DFT results

r2SCAN run on a C dangling bond (backed by three Si) with added OH near the interface of SiO2 on the polar faces of 4H-SiC, 0.9 Å into the 4H-SiC from interface 2, the C face, (000-1), of 4H-SiC against SiO2 (remark: one site in one model; the site was built around H, so may be tight; a lower structure may be missing; its depth differs with its charge; not checked against measurements) finished: E_b (positive if bound) relative to an isolated OH radical at fixed charge 0 = 2.63 eV, binding energy (positive if bound) relative to a free OH radical (Fermi level at the VBM of 4H-SiC) = 2.63 eV, binding energy (positive if bound) relative to a free OH radical (Fermi level at mid-gap of 4H-SiC) = 2.63 eV, binding energy (positive if bound) relative to a free OH radical (Fermi level at the CBM of 4H-SiC) = 1.51 eV
HSE06 run on a Ge dangling bond (backed by two Ge and one O) with added OH near the interface of GeO2 on Ge(001), 0.8 Å into the Ge from interface 1 (remark: one site in one model; the site was built around H, so may be tight; a lower structure may be missing; the passivant also bonds to other atoms; its depth differs with its charge; not checked against measurements) finished: E_b (positive if bound) relative to an isolated OH radical at fixed charge 0 = 3.70 eV, OH removal energy to a free OH radical with E_F at the germanium valence-band maximum = 3.70 eV, energy released on binding a free OH radical, Fermi level at the middle of the Ge band gap = 3.62 eV, OH binding energy vs. the free radical, positive when bound, E_F at the Ge CBM = 3.29 eV
HISS run on regular Si-Si bond with added OH near the interface of Si4O5N2 on Si(001), 1.0 Å deep in Si, measured from interface 1 (remark: one site in one model; a lower structure may be missing; the defect moves or rebonds away from this site; not checked against measurements) finished: OH binding energy vs. the free radical, positive when bound, E_F at the Si CBM = 3.73 eV